First-principles data

* Ga4Al3As7 (C2), C2 order with 48% unlike pairs: rev-vdW-DF2 (remark: doubtful: it includes the strain energy of another functional's geometry) energy relative to the C2 ordering with 62% unlike pairs -0.942 meV atom⁻¹